DFT results

Sc₂MnFeAu₈ (space group I4/mmm) | PBEsol | formation energy referenced to the P4/mmm phases of ScMnAu₄ and ScFeAu₄: 1.363 meV/atom | Poisson's ratio νH in the Hill approximation: 0.378 | longitudinal wave speed cL in a polycrystal: 3.697 km/s | transverse sound velocity vt of the polycrystalline aggregate: 1.640 km/s | Debye temperature (elastic): 214.9 K